Relaxed structures from a DFT study of these cases:
- atomic F on the Rh(110) surface; 1.6 F atoms/nm²
- subsurface interstitial F under the Rh(110) surface; 1.6 F atoms/nm²
- inward diffusion of F at the Rh(110) surface; 1.6 F atoms/nm²
- outward diffusion of F at the Rh(110) surface; 1.6 F atoms/nm²
- the transition state for diffusion of F into the Rh(110) surface; 1.6 F atoms/nm²

They can include metastable forms, forms that only their symmetry keeps from distorting, and reference structures, such as a clean host or a free molecule. Many lattices were held, and may come from another functional. Learned potentials proposed many of the starting structures, and made any amorphous part.

A slab (1 F and 48 Rh atoms), relaxed in rev-vdW-DF2 with the first 12 atoms held:
49
Lattice="8.0755 0 0 -2.6918 7.6136 0 0 0 22.9" pbc="T T F"
Rh 5.832 0.634 5.5
Rh 1.346 1.903 5.5
Rh 4.935 3.172 5.5
Rh 0.449 4.441 5.5
Rh 4.038 5.71 5.5
Rh -0.449 6.979 5.5
Rh 0 0 6.846
Rh 3.589 1.269 6.846
Rh -0.897 2.538 6.846
Rh 2.692 3.807 6.846
Rh -1.794 5.076 6.846
Rh 1.794 6.345 6.846
Rh 5.833 0.635 8.14
Rh 1.344 1.903 8.14
Rh 4.937 3.173 8.14
Rh 0.448 4.44 8.14
Rh 4.038 5.711 8.14
Rh -0.449 6.979 8.14
Rh 0.001 0 9.54
Rh 3.591 1.269 9.53
Rh -0.897 2.538 9.54
Rh 2.69 3.807 9.53
Rh -1.795 5.076 9.54
Rh 1.795 6.345 9.536
Rh 5.83 0.634 10.818
Rh 1.351 1.905 10.808
Rh 4.93 3.171 10.808
Rh 0.451 4.442 10.818
Rh 4.036 5.709 10.817
Rh -0.447 6.98 10.818
Rh 3.587 1.268 12.197
Rh -0.897 2.538 12.18
Rh 2.694 3.808 12.197
Rh -1.79 5.078 12.184
Rh 1.795 6.345 12.178
Rh 5.379 7.612 12.184
Rh 1.341 1.902 13.537
Rh 4.94 3.175 13.537
Rh 5.825 0.637 13.565
Rh 0.456 4.439 13.565
Rh 4.036 5.705 13.567
Rh -0.447 6.985 13.567
Rh 8.072 0.002 14.764
Rh 3.597 1.249 14.817
Rh -0.897 2.538 14.764
Rh 2.684 3.827 14.817
Rh -1.791 5.074 14.764
Rh 1.795 6.345 14.762
F 3.14 2.539 16.437

A slab (1 F and 48 Rh atoms), relaxed in rev-vdW-DF2 with the first 12 atoms held:
49
Lattice="8.0755 0 0 -2.6918 7.6136 0 0 0 22.9" pbc="T T F"
Rh 5.832 0.634 5.5
Rh 1.346 1.903 5.5
Rh 4.935 3.172 5.5
Rh 0.449 4.441 5.5
Rh 4.038 5.71 5.5
Rh -0.449 6.979 5.5
Rh 0 0 6.846
Rh 3.589 1.269 6.846
Rh -0.897 2.538 6.846
Rh 2.692 3.807 6.846
Rh -1.794 5.076 6.846
Rh 1.794 6.345 6.846
Rh 5.83 0.633 8.141
Rh 1.349 1.903 8.141
Rh 4.932 3.173 8.141
Rh 0.451 4.443 8.141
Rh 4.037 5.71 8.142
Rh -0.448 6.98 8.142
Rh -0.001 0.001 9.537
Rh 3.589 1.269 9.542
Rh -0.897 2.538 9.512
Rh 2.692 3.806 9.542
Rh -1.794 5.074 9.537
Rh 1.795 6.345 9.544
Rh 5.835 0.639 10.817
Rh 1.339 1.905 10.815
Rh 4.942 3.171 10.815
Rh 0.446 4.436 10.816
Rh 4.039 5.711 10.817
Rh -0.45 6.978 10.817
Rh 0 0 12.184
Rh 3.581 1.27 12.185
Rh -0.897 2.538 12.203
Rh 2.7 3.805 12.185
Rh -1.794 5.075 12.184
Rh 1.794 6.345 12.191
Rh 5.838 0.643 13.568
Rh 1.333 1.906 13.566
Rh 4.949 3.17 13.566
Rh 0.443 4.433 13.568
Rh 4.034 5.71 13.566
Rh -0.444 6.98 13.566
Rh 3.585 1.269 14.767
Rh 7.177 2.538 14.832
Rh 2.697 3.807 14.767
Rh -1.802 5.099 14.768
Rh 1.795 6.345 14.772
Rh 5.391 7.591 14.768
F -0.874 2.536 16.77

A slab (1 F and 48 Rh atoms), relaxed in rev-vdW-DF2 with the first 12 atoms held:
49
Lattice="8.0755 0 0 -2.6918 7.6136 0 0 0 22.9" pbc="T T F"
Rh 5.832 0.634 5.5
Rh 1.346 1.903 5.5
Rh 4.935 3.172 5.5
Rh 0.449 4.441 5.5
Rh 4.038 5.71 5.5
Rh -0.449 6.979 5.5
Rh 0 0 6.846
Rh 3.589 1.269 6.846
Rh -0.897 2.538 6.846
Rh 2.692 3.807 6.846
Rh -1.794 5.076 6.846
Rh 1.794 6.345 6.846
Rh 5.832 0.635 8.143
Rh 1.345 1.903 8.138
Rh 4.935 3.172 8.141
Rh 0.449 4.441 8.138
Rh 4.038 5.71 8.141
Rh -0.448 6.98 8.138
Rh 0 0.004 9.533
Rh 3.589 1.266 9.533
Rh 7.175 2.537 9.539
Rh 2.693 3.811 9.534
Rh 6.28 5.072 9.534
Rh 1.797 6.346 9.539
Rh 5.832 0.635 10.826
Rh 1.348 1.905 10.798
Rh 4.931 3.171 10.817
Rh 0.449 4.441 10.81
Rh 4.042 5.712 10.817
Rh -0.451 6.977 10.798
Rh 8.064 -0.001 12.187
Rh 3.601 1.27 12.187
Rh 7.169 2.534 12.183
Rh 2.702 3.813 12.177
Rh 6.271 5.07 12.177
Rh 1.804 6.349 12.183
Rh 1.341 1.924 13.485
Rh 0.449 4.441 13.545
Rh -0.444 6.958 13.485
Rh 5.833 0.634 13.633
Rh 4.916 3.146 13.602
Rh 4.057 5.736 13.602
Rh 0.106 0.037 14.821
Rh 3.484 1.232 14.821
Rh -0.892 2.555 14.762
Rh 2.678 3.819 14.758
Rh -1.781 5.064 14.758
Rh 1.789 6.328 14.762
F 1.792 0.64 16.091

A slab (1 F and 48 Rh atoms), relaxed in rev-vdW-DF2 with the first 12 atoms held:
49
Lattice="8.0755 0 0 -2.6918 7.6136 0 0 0 22.9" pbc="T T F"
Rh 5.832 0.634 5.5
Rh 1.346 1.903 5.5
Rh 4.935 3.172 5.5
Rh 0.449 4.441 5.5
Rh 4.038 5.71 5.5
Rh -0.449 6.979 5.5
Rh 0 0 6.846
Rh 3.589 1.269 6.846
Rh -0.897 2.538 6.846
Rh 2.692 3.807 6.846
Rh -1.794 5.076 6.846
Rh 1.794 6.345 6.846
Rh 4.933 3.171 8.147
Rh 0.443 4.407 8.114
Rh -0.492 6.994 8.128
Rh 5.846 0.644 8.164
Rh 1.352 1.906 8.155
Rh 4.052 5.708 8.166
Rh 1.671 6.305 9.315
Rh -0.856 2.58 9.546
Rh 0.002 0.005 9.572
Rh 3.605 1.268 9.579
Rh 2.702 3.815 9.574
Rh -1.734 5.069 9.553
Rh 5.952 0.882 10.867
Rh 1.363 1.902 10.871
Rh 4.962 3.182 10.859
Rh 0.472 4.461 10.871
Rh 4.275 5.588 10.861
Rh -0.443 6.981 10.878
F 2.533 6.61 11.112
Rh 0.011 -0.001 12.279
Rh 3.543 1.245 12.267
Rh -0.834 2.596 12.297
Rh 2.658 3.795 12.259
Rh -1.727 5.078 12.298
Rh 1.428 6.198 12.707
Rh 5.75 0.58 13.585
Rh 4.895 3.155 13.58
Rh 3.949 5.697 13.621
Rh 1.296 1.886 13.705
Rh -0.594 6.984 13.945
Rh 0.333 4.352 14.003
Rh 3.584 1.29 14.87
Rh 7.006 2.43 14.905
Rh 2.708 3.786 14.87
Rh 6.108 5.023 14.897
Rh 5.196 7.583 14.905
Rh 1.814 6.358 15.131

A slab (1 F and 48 Rh atoms), relaxed in rev-vdW-DF2 with the first 12 atoms held:
49
Lattice="8.0755 0 0 -2.6918 7.6136 0 0 0 22.9" pbc="T T F"
Rh 5.832 0.634 5.5
Rh 1.346 1.903 5.5
Rh 4.935 3.172 5.5
Rh 0.449 4.441 5.5
Rh 4.038 5.71 5.5
Rh -0.449 6.979 5.5
Rh 0 0 6.846
Rh 3.589 1.269 6.846
Rh -0.897 2.538 6.846
Rh 2.692 3.807 6.846
Rh -1.794 5.076 6.846
Rh 1.794 6.345 6.846
Rh 5.836 0.637 8.135
Rh 1.343 1.903 8.147
Rh 4.935 3.172 8.132
Rh 0.452 4.442 8.147
Rh 4.035 5.708 8.135
Rh -0.449 6.979 8.122
Rh 8.067 0.002 9.531
Rh 3.603 1.279 9.536
Rh -0.892 2.542 9.542
Rh 2.686 3.803 9.542
Rh 6.267 5.066 9.536
Rh 1.803 6.343 9.532
Rh -0.449 6.979 10.708
Rh 5.839 0.638 10.812
Rh 1.35 1.894 10.847
Rh 4.935 3.172 10.817
Rh 0.445 4.451 10.848
Rh 4.031 5.707 10.812
Rh 8.025 0.018 12.188
Rh 3.599 1.307 12.177
Rh -0.86 2.549 12.207
Rh 2.655 3.796 12.207
Rh 6.272 5.039 12.177
Rh 1.847 6.327 12.188
F -0.443 6.983 12.922
Rh 5.803 0.653 13.503
Rh 4.936 3.172 13.49
Rh 4.068 5.692 13.502
Rh 1.341 1.91 13.703
Rh 0.453 4.436 13.706
Rh 7.102 2.511 14.799
Rh 2.77 3.832 14.799
Rh 3.722 1.36 14.867
Rh 6.143 4.982 14.869
Rh 1.972 6.368 14.86
Rh -0.446 6.972 14.902
Rh 5.213 7.591 14.857

A slab (1 F and 48 Rh atoms), relaxed in rev-vdW-DF2 with the first 12 atoms held:
49
Lattice="8.0755 0 0 -2.6918 7.6136 0 0 0 22.9" pbc="T T F"
Rh 5.832 0.634 5.5
Rh 1.346 1.903 5.5
Rh 4.935 3.172 5.5
Rh 0.449 4.441 5.5
Rh 4.038 5.71 5.5
Rh -0.449 6.979 5.5
Rh 0 0 6.846
Rh 3.589 1.269 6.846
Rh -0.897 2.538 6.846
Rh 2.692 3.807 6.846
Rh -1.794 5.076 6.846
Rh 1.794 6.345 6.846
Rh 5.833 0.635 8.144
Rh 1.342 1.905 8.139
Rh 4.936 3.173 8.144
Rh 0.45 4.441 8.132
Rh 4.037 5.708 8.142
Rh -0.446 6.978 8.124
Rh 3.586 1.266 9.53
Rh 7.167 2.541 9.546
Rh 2.684 3.807 9.532
Rh -1.788 5.074 9.531
Rh 1.808 6.348 9.54
Rh -2.688 7.611 9.526
Rh 5.834 0.636 10.834
Rh 1.341 1.91 10.806
Rh 4.927 3.177 10.829
Rh 4.043 5.706 10.815
Rh -0.447 6.973 10.817
Rh 0.453 4.437 10.852
Rh 3.59 1.271 12.162
Rh -0.898 2.554 12.187
Rh 2.675 3.82 12.184
Rh -1.768 5.065 12.16
Rh 1.802 6.327 12.173
Rh 5.368 7.61 12.168
Rh 1.344 1.911 13.483
Rh -0.431 6.931 13.481
Rh 5.864 0.669 13.621
Rh 4.917 3.185 13.617
Rh 4.018 5.703 13.579
Rh -0.805 2.628 14.727
Rh 2.56 3.818 14.728
Rh -1.738 5.082 14.733
Rh 1.744 6.308 14.732
Rh 0.038 0.025 14.779
Rh 3.556 1.266 14.776
F 0.776 3.501 15.869
Rh -0.456 7.011 15.988

A slab (1 F and 48 Rh atoms), relaxed in rev-vdW-DF2 with the first 12 atoms held:
49
Lattice="8.0755 0 0 -2.6918 7.6136 0 0 0 22.9" pbc="T T F"
Rh 5.832 0.634 5.5
Rh 1.346 1.903 5.5
Rh 4.935 3.172 5.5
Rh 0.449 4.441 5.5
Rh 4.038 5.71 5.5
Rh -0.449 6.979 5.5
Rh 0 0 6.846
Rh 3.589 1.269 6.846
Rh -0.897 2.538 6.846
Rh 2.692 3.807 6.846
Rh -1.794 5.076 6.846
Rh 1.794 6.345 6.846
Rh 4.978 3.157 8.127
Rh 4.044 5.744 8.114
Rh -0.446 6.98 8.146
Rh 5.826 0.632 8.155
Rh 1.332 1.894 8.164
Rh 0.434 4.443 8.165
Rh 2.814 3.846 9.316
Rh 5.343 7.572 9.546
Rh 3.573 1.27 9.579
Rh 7.177 2.533 9.572
Rh 6.222 5.082 9.553
Rh 1.785 6.336 9.574
Rh 5.817 0.636 10.871
Rh 1.227 1.656 10.868
Rh 4.93 3.171 10.876
Rh 0.212 4.564 10.862
Rh 4.016 5.692 10.869
Rh -0.474 6.97 10.859
F 1.955 3.542 11.116
Rh 3.637 1.293 12.266
Rh 7.167 2.539 12.28
Rh 6.212 5.073 12.299
Rh 1.83 6.357 12.258
Rh 5.32 7.555 12.298
Rh 3.068 3.956 12.707
Rh 1.431 1.959 13.583
Rh 0.539 4.455 13.62
Rh -0.407 6.996 13.577
Rh 5.883 0.652 13.705
Rh 5.081 3.168 13.959
Rh 4.154 5.8 14.012
Rh 0.177 0.11 14.904
Rh 3.593 1.247 14.87
Rh -0.704 2.569 14.906
Rh -1.617 5.131 14.899
Rh 1.778 6.366 14.869
Rh 2.67 3.794 15.131

A slab (1 F and 48 Rh atoms), relaxed in rev-vdW-DF2 with the first 12 atoms held:
49
Lattice="8.0755 0 0 -2.6918 7.6136 0 0 0 22.9" pbc="T T F"
Rh 5.832 0.634 5.5
Rh 1.346 1.903 5.5
Rh 4.935 3.172 5.5
Rh 0.449 4.441 5.5
Rh 4.038 5.71 5.5
Rh -0.449 6.979 5.5
Rh 0 0 6.846
Rh 3.589 1.269 6.846
Rh -0.897 2.538 6.846
Rh 2.692 3.807 6.846
Rh -1.794 5.076 6.846
Rh 1.794 6.345 6.846
Rh 1.344 1.895 8.138
Rh 4.952 3.169 8.129
Rh 0.44 4.444 8.141
Rh 4.043 5.722 8.124
Rh -0.435 6.985 8.14
Rh 5.829 0.632 8.155
Rh 2.716 3.813 9.42
Rh -0.876 2.539 9.538
Rh -1.798 5.089 9.534
Rh -2.682 7.612 9.527
Rh 3.581 1.27 9.571
Rh 1.796 6.337 9.561
Rh 1.275 1.749 10.822
Rh 4.983 3.145 10.782
Rh 0.291 4.52 10.825
Rh 4.051 5.757 10.764
Rh 5.849 0.641 10.858
Rh -0.45 6.975 10.854
F 2.08 3.597 11.536
Rh 3.689 1.322 12.264
Rh 7.152 2.539 12.281
Rh 6.195 5.052 12.295
Rh 1.886 6.363 12.264
Rh 5.332 7.564 12.292
Rh 3.638 4.173 12.685
Rh 1.428 1.932 13.517
Rh -0.4 6.989 13.497
Rh 0.49 4.469 13.567
Rh 5.886 0.649 13.707
Rh 5.098 3.098 14.374
Rh 4.134 5.871 14.41
Rh 0.28 0.141 14.912
Rh 3.507 1.221 14.871
Rh -0.61 2.594 14.927
Rh -1.561 5.158 14.944
Rh 1.707 6.335 14.874
Rh 2.599 3.783 14.952
